Calculated properties

- Ru(0001) slab with an ordered (2×2) overlayer of O adatoms in threefold hcp positions (¼ monolayer), As atom (bonded to 3 Ru of the surface) of reacted AsH3 (split into As (on Ru) and 3 × H (on Ru)), coverage 0.99 × 10¹⁴ cm⁻²: r2SCAN+rVV10 (remark: other products may be lower) shortest As(adsorbate)–Ru(surface) bond length 2.40 Å, length of the longest bond from arsenic to surface ruthenium 2.46 Å, height relative to the topmost heavy atom of the surface before adsorption 0.8 Å